Simulation summary

Task: estimate the r2SCAN+rVV10 result for CrSb2Se4 (space group C2/m).
Answer: exfoliation energy normalised by in-plane area 25.1 meV/Å^2, energy cost per atom of exfoliating a layer 93 meV per atom, density of states D(EF) of the free-standing layer 0.16 per eV per atom, band overlap energy of an isolated layer 0.38 eV and monolayer work function 3.82 eV

Task: estimate the r2SCAN+rVV10 result for SnAsTe3 (space group R3m).
Answer: exfoliation energy normalised by in-plane area 22.1 meV/Å^2, energy cost per atom of exfoliating a layer 65 meV per atom, density of states D(EF) of the free-standing layer 0.44 per eV per atom, vacuum level difference between the two sides of the monolayer 0.03 eV and monolayer thickness excluding van der Waals radii 7.14 Å

Task: estimate the r2SCAN+rVV10 result for calcium tin bromide (Ca3SnBr8) (space group R-3m).
Answer: exfoliation energy normalised by in-plane area 10.3 meV/Å^2, energy cost per atom of exfoliating a layer 54 meV per atom and monolayer ionization potential 6.57 eV

Q: What does r2SCAN+rVV10 give for PtSeO3 (space group P21/m)?
A: The exfoliation energy normalised by in-plane area is 26.6 meV/Å^2, the energy cost per atom of exfoliating a layer is 74 meV per atom and the monolayer ionization potential is 5.07 eV.

Task: estimate the r2SCAN+rVV10 result for Co2AsTe2 (space group P63/mmc).
Answer: exfoliation energy normalised by in-plane area 24.4 meV/Å^2, energy cost per atom of exfoliating a layer 57 meV per atom, density of states D(EF) of the free-standing layer 0.37 per eV per atom, monolayer work function 4.79 eV and monolayer thickness excluding van der Waals radii 5.28 Å

Q: What does r2SCAN+rVV10 give for manganese ditelluride (space group R-3m)?
A: The exfoliation energy normalised by in-plane area is 13.7 meV/Å^2, the energy cost per atom of exfoliating a layer is 61 meV per atom, the interlayer binding energy without relaxation of the isolated layer is 17.8 meV/Å^2, the E_exf (lower-energy stacking) is 21.6 meV/Å^2 and the density of states D(EF) of the free-standing layer is 0.39 per eV per atom.

Task: estimate the r2SCAN+rVV10 result for thallium niobate (space group R-3).
Answer: exfoliation energy normalised by in-plane area 19.3 meV/Å^2, energy cost per atom of exfoliating a layer 48 meV per atom and monolayer ionization potential 5.79 eV

Task: estimate the r2SCAN+rVV10 result for Ta2PdSe2S4 (space group C2/m).
Answer: exfoliation energy normalised by in-plane area 21.4 meV/Å^2, energy cost per atom of exfoliating a layer 73 meV per atom, monolayer work function 5.49 eV, monolayer thickness excluding van der Waals radii 3.96 Å and center-to-center distance between adjacent layers in the bulk 6.08 Å

Task: estimate the r2SCAN+rVV10 result for GaGePo (space group R-3m).
Answer: exfoliation energy normalised by in-plane area 17.2 meV/Å^2, energy cost per atom of exfoliating a layer 42 meV per atom and monolayer ionization potential 4.81 eV

Q: What does r2SCAN+rVV10 give for CmSeI (space group Pmmn)?
A: The exfoliation energy normalised by in-plane area is 12.2 meV/Å^2, the energy cost per atom of exfoliating a layer is 51 meV per atom and the monolayer ionization potential is 6.53 eV.

Q: What does r2SCAN+U+rVV10 give for magnesium nickel cobalt oxide (MgNiCo5O12) (space group P1)?
A: The exfoliation energy normalised by in-plane area is 25.5 meV/Å^2, the energy cost per atom of exfoliating a layer is 27 meV per atom, the monolayer ionization potential is 8.65 eV, the single-layer electron affinity is 7.15 eV and the monolayer thickness excluding van der Waals radii is 6.74 Å.

Task: estimate the r2SCAN+rVV10 result for InSiTe3 (space group C2/m).
Answer: exfoliation energy normalised by in-plane area 16.0 meV/Å^2, energy cost per atom of exfoliating a layer 69 meV per atom and E_exf (lower-energy stacking) 16.9 meV/Å^2

Q: What does r2SCAN+rVV10 give for Ti2TeS6 (space group C2/m)?
A: The exfoliation energy normalised by in-plane area is 17.2 meV/Å^2, the energy cost per atom of exfoliating a layer is 63 meV per atom and the E_exf (lower-energy stacking) is 19.0 meV/Å^2.

Task: estimate the r2SCAN+rVV10 result for C14H12F2MgO6 (space group P21/c).
Answer: exfoliation energy normalised by in-plane area 12.7 meV/Å^2, energy cost per atom of exfoliating a layer 9 meV per atom, monolayer ionization potential 6.82 eV, single-layer electron affinity 2.87 eV and monolayer thickness excluding van der Waals radii 14.37 Å

Task: estimate the r2SCAN+rVV10 result for CmSI (space group R-3m).
Answer: exfoliation energy normalised by in-plane area 12.3 meV/Å^2, energy cost per atom of exfoliating a layer 37 meV per atom and monolayer ionization potential 6.61 eV

Task: estimate the r2SCAN+U+rVV10 result for MnMoTeO6 (space group P21212).
Answer: exfoliation energy normalised by in-plane area 33.7 meV/Å^2, energy cost per atom of exfoliating a layer 51 meV per atom and monolayer ionization potential 7.25 eV

Task: estimate the r2SCAN+rVV10 result for tin ditelluride (space group R-3m).
Answer: exfoliation energy normalised by in-plane area 18.9 meV/Å^2, energy cost per atom of exfoliating a layer 95 meV per atom, monolayer work function 5.33 eV, monolayer thickness excluding van der Waals radii 3.50 Å and layer strain upon isolation from the bulk -2.0 %

Q: What does r2SCAN+rVV10 give for NaInGeS3 (space group P21/m)?
A: The exfoliation energy normalised by in-plane area is 30.0 meV/Å^2, the energy cost per atom of exfoliating a layer is 63 meV per atom, the monolayer ionization potential is 5.81 eV and the single-layer electron affinity is 3.52 eV.

Task: estimate the r2SCAN+rVV10 result for iron tantalum sulfide (FeTa2S4) (space group P-3m1).
Answer: exfoliation energy normalised by in-plane area 26.6 meV/Å^2, energy cost per atom of exfoliating a layer 36 meV per atom, density of states D(EF) of the free-standing layer 0.30 per eV per atom, monolayer work function 5.83 eV and monolayer total magnetic moment 3.34 μB per formula unit

Q: What does r2SCAN+rVV10 give for barium copper silicide (Ba2CuSi) (space group R3m)?
A: The exfoliation energy normalised by in-plane area is 39.5 meV/Å^2, the energy cost per atom of exfoliating a layer is 162 meV per atom, the density of states D(EF) of the free-standing layer is 0.64 per eV per atom, the monolayer work function is 3.01 eV and the monolayer total magnetic moment is 0.91 μB per formula unit.

Task: estimate the r2SCAN+rVV10 result for hafnium tritelluride (space group P21/m).
Answer: exfoliation energy normalised by in-plane area 23.6 meV/Å^2, energy cost per atom of exfoliating a layer 68 meV per atom, density of states D(EF) of the free-standing layer 0.33 per eV per atom, monolayer work function 5.11 eV and monolayer thickness excluding van der Waals radii 6.73 Å